Computed values

[AM05] NbRu3Si2V (space group R3m), +2% biaxial strain parallel to (0001): density of states within about 0.2 eV of the Fermi level = 0.118 states/eV per atom
[PBEsol] A15 GeMo3, external pressure of 6 GPa (remark: doubtful): density of states within about 0.2 eV of the Fermi level = 0.510 states/eV per atom
[PBEsol] GaIn3N2Sb2 (space group Pm), +2.4% uniaxial strain along [001], other dimensions held (remark: doubtful: the average over energy may be far from the value at the Fermi level itself, and can even change the other way): density of states within about 0.2 eV of the Fermi level = 0.319 states/eV per atom
[r²SCAN] Fe4IrRhSi2 (space group P-4m2): density of states within about 0.2 eV of the Fermi level = 0.379 states/eV per atom, spin polarisation near the Fermi level = 14.88 %, largest spin moment on one atom = 3.034 μB